Simulation summary

ScMg4Se5 (110) [I4/mmm] (film thickness 10.8 Å) was studied in r2SCAN, where its computed band gap equals 0.00 eV.
Within rVV10, Pt3HfS8 [C2/m] (remark: without LO-TO splitting) is found to have a highest zone-center phonon frequency of 338 cm⁻¹.
HgCd3S4 (110) [Pmn2_1] (film thickness 10.8 Å) was studied in HSE06, where its mean distance to the nearest neighbour equals 2.490 Å, its distance between the film's outermost nuclei equals 10.31 Å and its shortest distance between two atoms equals 2.411 Å.
Within PBEsol, the neutral carbon self-interstitial (C(i)) in NbZr4CN4 [Cm] (30-atom supercell, elemental reference states) is found to have a formation energy of 4.33 eV.
Within r²SCAN+rVV10, a germanium substitutional on selenium (GeSe) (site 2 of 4) in 4Hc-TaSe2 (12.5% Ge substitution) is found to have a mean distance from the doped site to its 3 nearest neighbours of 2.571 Å and a change in volume per atom of -3.295 %.
Within PET-OMat-S+D3(BJ) (machine-learned potential), TlInCl6 [C2] is found to have a volume of 27.6 Å³ per atom.
Within r2SCAN, Zr3NO (0001) [R-3] (film thickness 20.8 Å) is found to have a surface energy of 1.79 J/m².
A cadmium substitutional on gold (CdAu) (next to 7 Ag, 3 Au and 2 Sn) in Sn2Ag5Au5 [C2/m] (1-in-15 replacement) was studied in BEEF-vdW, where its density of states within about 0.4 eV of the Fermi level equals 0.279 states/eV per atom.
Al2Pt5Mg (100) [I4/mmm] (film thickness 10.0 Å) was studied in HSE12, where its work function equals 4.73 eV.
A (001) thin film of Pd2Ta (slab thickness of about 12 Å) was studied in LDA (remark: doubtful), where its density of states within about 0.2 eV of the Fermi level equals 0.760 states/eV per atom.
Within r2SCAN, a tungsten substitutional on titanium (WTi) in Fe3Ti2Sc [P4/mmm] (1-in-8 replacement) is found to have a density of states within about 0.4 eV of the Fermi level of 0.329 states/eV per atom.
NaLi2MoO3F3 [R3] was studied in HSE06, where its volume equals 11.3 Å³ per atom.
A cadmium substitutional on silver (CdAg) (site 1 of 2) in HgAg2GeTe4 [I-4] (1-in-8 replacement) was studied in r²SCAN+rVV10, where its substitution energy equals -0.28 eV.
A gold substitutional on silver (AuAg) in Bi6AgPt [R-3] (1-in-4 replacement) was studied in HSE06, where its substitution energy equals -0.48 eV.
A neutral hafnium vacancy defect (VHf) in B33 PtHf (supercell of 24 atoms, under hafnium-rich conditions) was studied in r²SCAN+SOC (remark: doubtful: it includes the strain energy of another functional's geometry), where its formation energy equals 4.12 eV.
Within PBEsol, a neutral interstitial hydrogen atom (H(i)) in PbP2O6 [P2_1/c] (supercell size: 72 atoms) is found to have a net spin moment of the cell of 1 μB and a largest spin moment on one atom of 0.185 μB.
Within r2SCAN, InSnAgSe3 [Cmcm] is found to have a lattice constant a of 3.949 Å, a lattice constant b of 14.26 Å, a lattice constant c of 10.95 Å, a density of 6.230 g/cm³, a mean distance to the nearest neighbour of 2.642 Å and a shortest distance between two atoms of 2.544 Å.
A tin substitutional on arsenic (SnAs) in Pt5YAs [P4/mmm] (1-in-4 replacement) was studied in HSE06, where its density of states within about 0.4 eV of the Fermi level equals 0.143 states/eV per atom.
Within r2SCAN, a tin substitutional on germanium (SnGe) (6-fold site) in OsLaGe3 [I4mm] (6.67% Sn substitution) is found to have a lattice constant a of 4.474 Å, a lattice constant c of 10.26 Å, a mean distance from the doped site to its 2 nearest neighbours of 2.602 Å and a change in volume per atom of 1.775 %.
A nickel substitutional on iridium (NiIr) in IrAs3 [Im-3] (1-in-8 replacement) was studied in LDA (remark: doubtful: it includes the strain energy of another functional's geometry), where its substitution energy equals 1.31 eV.
Within LDA, Sc2GaF9 [P-3m1] (remark: doubtful) is found to have a hole mass (harmonic mean over directions) of 3.116 m_e.
Within PBEsol+DMFT, In2Ti6O [Fm-3m] is found to have a largest lasting moment of a d shell in the paramagnet of 0.203 μB and a largest instantaneous moment of a d shell of 1.665 μB.
A neutral indium vacancy defect (VIn) (site 1 of 2) in In3Pd12Co [P4/mmm] (32-atom supercell, elemental reference states) was studied in PBEsol, where its formation energy equals 3.57 eV.
Within r²SCAN+D3(BJ), the (100) surface of Ta4Mo [I4/m] (18.2 Å film) is found to have a density of states within about 0.2 eV of the Fermi level of 0.955 states/eV per atom.